At the r²SCAN level, Ca4PdAu (P4/mmm) shows a width of hyperbolic range of 0.00 eV and a mean interband ε2 from 800 to 2500 nm of 29. According to r²SCAN+rVV10, rhombohedral La2SI2 (R-3m) has an interband ε2 (0.5 eV) of 54, an interband ε2 (0.75 eV) of 23, an interband ε2 (1 eV) of 6.1, an interband ε2 (1.25 eV) of 3.1, an interband ε2 (1.5 eV) of 2.4 and an interband ε2 (2 eV) of 6.2. According to r²SCAN, triclinic Rh3Se4 (P-1) has an elastic constant (C45) of 13.5 GPa, an elastic constant (C46) of -3.8 GPa and an elastic constant (C56) of -0.7 GPa. According to r²SCAN, orthorhombic Ni2Ge3 (Pnma) has a wavelength (dip in reflectance) of 500 nm and a reflectance (dip in reflectance) of 55 %. At the r²SCAN level, CoFeRh4S8 (F-43m) shows a bulk over shear modulus of 2.19, a longitudinal sound speed of 5.59 km/s, a transverse sound speed of 2.98 km/s, a mean sound speed of 3.33 km/s, a Debye temperature of 384 K and a minimum lattice thermal conductivity of 0.97 W/(m K). According to r²SCAN+U, Tl3NpCl6 (P21/c) has a net moment of 0.40 μB/atom. According to HSE06, Ca2ScTaO6 (P21/c) has a theoretical least direct gap of 5.46 eV, a theoretical band gap with spin-orbit coupling of 5.40 eV and a theoretical least direct gap with spin-orbit coupling of 5.40 eV. According to r²SCAN+U, CaMo(PO4)2 (C2/m) has a Curie Weiss temperature of -32 K.